DFT results

vdW-DF-cx run on HfNbN2 (Pmma) finished: formation energy = -1.6 eV/atom